compound; space group; system; functional; remark; result
CdGeSb2Sn; Imma; -; r2SCAN+rVV10; -; volume per atom 32.1 Å^3/atom
Al2N; P63/mmc; -; r2SCAN meta-GGA; -; total magnetic moment per atom 0.00 μB/atom
YSnRuO6; P-31c; -; HSE06 hybrid DFT; -; calculated direct band gap 2.62 eV
Ga2Mn5O8; I-42m; -; r2SCAN+U; -; calculated direct band gap 1.03 eV
ordered Cd0.4Zn0.6O; C2; -; r2SCAN meta-GGA; -; "D_calc 6.21 g/cm3; energy relative to the most stable decomposition products 51 meV atom⁻¹; atomization energy per atom 3.51 eV/atom"
F4N2NiO2; P2_1/c; -; r2SCAN+rVV10; -; bulk modulus 46 GPa
AlCu5O3S; P-3m1; -; r2SCAN+rVV10; -; "D_calc 5.59 g/cm3; energy relative to the most stable decomposition products 100 meV atom⁻¹; atomization energy per atom 4.68 eV/atom"
Ge2S6Te; Cc; -; r2SCAN+rVV10; -; heat of formation -0.23 eV/atom
MnN3Th; Pm-3m; double counting: following, bands: pbesol, kelvin: 600; PBEsol+DMFT at 600 K; -; magnetic-ion PDOS normalized to the total DOS at the poorer DMFT gap edge (0 when the gap is absent or determined by a wide band) 0.00 %
ScGeNbO6; Pbcn; -; r2SCAN meta-GGA; -; heat of formation -2.71 eV/atom
Cl2SSi; Pna2_1; -; SCAN; -; volume per atom 27.1 Å^3/atom
As2Mn2Zn; Ibam; -; r2SCAN meta-GGA; -; "D_calc 5.16 g/cm3; energy relative to the most stable decomposition products 31 meV atom⁻¹; atomization energy per atom 3.06 eV/atom"
NiAlSb; F-43m; (100) surface, no spin; r2SCAN meta-GGA; -; work function φ 4.31 eV
GaO12SbTi4; P2/m; (201) facet; r2SCAN meta-GGA; may be polar; E_surf 0.95 J/m²
HfV2Co; R3m; -; r2SCAN meta-GGA; -; total magnetic moment per atom 0.25 μB/atom
Ge2O5Pd3; Cm; -; r2SCAN meta-GGA; -; volume per atom 11.2 Å^3/atom